Formula; Symmetry; Case; Functional; Remark; Formation energy [eV]
ordered CdSe0.75Te0.25; Amm2, No. 38; neutral selenium-site vacancy (VSe) (site 2 of 2), relative to the pure elements, supercell of 32 atoms; GGA-PBEsol; -; 2.53
RbAg3CdC6N6; P312, No. 149; neutral carbon-site vacancy (VC), relative to the pure elements, supercell of 34 atoms; GGA-PBEsol; -; 3.39
Sc3GaN; Pm-3m; neutral Ga-on-N antisite, 35-atom cell, from the pure elements; HSE06 hybrid DFT; doubtful: it includes the strain energy of another functional's geometry; 7.73
Sr2IrAuIn4; Amm2, No. 38; neutral iridium-site vacancy (VIr), relative to the pure elements, supercell of 32 atoms; vdW-DF3-opt2; doubtful: it includes the strain energy of another functional's geometry; 0.79
PtPd3In4; R-3m; neutral H interstitial, 32-atom cell, from the pure elements; PET-MAD-S 1.6 (machine-learned potential); -; 0.74
La4AsTe7; P-4m2, No. 115; neutral tellurium self-interstitial (Te_i), relative to the pure elements, supercell of 24 atoms; HSE06 hybrid DFT; doubtful: it includes the strain energy of another functional's geometry; 3.46
ordered Rb0.8K0.2H; R-3m, No. 166; neutral rubidium-site vacancy (VRb) (site 2 of 2), relative to the pure elements, supercell of 40 atoms; mBEEF; doubtful: it includes the strain energy of another functional's geometry; 3.17
Ge5Si5C2; P1; neutral Ge vacancy (site 4 of 5), 24-atom cell, from the pure elements; GGA-PBEsol; -; 0.85
Ti4CO5; P-1; neutral Ti vacancy (next to 2 C and 4 O), 30-atom cell, from the pure elements; r2SCAN meta-GGA; -; 4.13
In5GaAl2As8; Pm, No. 6; neutral indium self-interstitial (In_i), relative to the pure elements, supercell of 32 atoms; MACE-MPA-0 (machine-learned potential); -; 1.69
MgHf2Pd9; P4/mmm, No. 123; neutral magnesium antisite on the hafnium site (MgHf), relative to the pure elements, supercell of 24 atoms; r2SCAN meta-GGA; -; 1.89
Ga4Al4PAs7; R3, No. 146; neutral gallium-site vacancy (VGa) (site 1 of 2), relative to the pure elements, supercell of 32 atoms; r2SCAN meta-GGA; -; 3.33